## KBa2FeO3 (space group P4mm)
r2SCAN results
volume: 20.5 Å³/atom